Calculated properties

formula & space group & functional & permittivity at 633 nm (ε1) & permittivity at 633 nm (ε2) \\
\hline
trigonal Mg$_{2}$Pd$_{3}$Ag & P$\bar{3}$m1 & r2SCAN & -7.5 & 12 \\